DFT results

AuMgSb in F$\bar{4}$3m by r2SCAN meta-GGA → relative total energy ΔE of the ZrBeSi-type polymorph 316 meV per atom